{"compound": "GeO₄Ti", "space_group": "Cmmm", "system": "(100) face, 9.6 Å thick", "method": "HSE06 hybrid DFT", "calculated energy band gap [eV]": 2.67}